First-principles data

[DFT (r2SCAN)] Rb3MnCo2F9 (space group P63/mmc): magnetic moment per atom = 0.7 Bohr magnetons per atom
[DFT (LDA)] MnFe2NiB2 (space group Fmm2), shear strain of +5.4% between the [100] and [010] directions: magnetic moment per atom = 1.0 Bohr magnetons per atom
[LDA+U] cubic perovskite CaMnO3, pressurized to 7.5 GPa: magnetic moment per atom = 0.0 Bohr magnetons per atom
[DFT-PBEsol] Mn6InGaN2 (space group P4/mmm), -4.5% biaxial strain in the (001) plane: magnetic moment per atom = 0.7 Bohr magnetons per atom
[DFT (LDA)] MoFeGa2Ge2 (space group P-4m2), uniaxial strain ∥ [100]: +0.8%: magnetic moment per atom = 0.3 Bohr magnetons per atom
[DFT-PBE] CrP (space group P63/mmc), on the lattice of CrAs: magnetic moment per atom = 1.3 Bohr magnetons per atom
[DFT (LDA)] MnSiS3, two-dimensional crystal, at the lattice parameters of ZnSiS3: magnetic moment per atom = 0.5 Bohr magnetons per atom
[DFT (LDA)] MnNiP2S6 (space group C2): magnetic moment per atom = 0.3 Bohr magnetons per atom
[rev-vdW-DF2] MnI2 (space group C2/m), +3.6% uniaxial strain along [010]: magnetic moment per atom = 0.0 Bohr magnetons per atom
[LAK] WCrO4 (space group Cmmm), uniaxial strain ∥ [001]: +1.5%: magnetic moment per atom = 0.0 Bohr magnetons per atom
[DFT-PBEsol] LuGdO3 (space group P3m1): magnetic moment per atom = 1.4 Bohr magnetons per atom
[PBEsol+U] ZnNi3O4 (space group R-3m), under biaxial strain of +2% in the (0001) plane: magnetic moment per atom = 0.0 Bohr magnetons per atom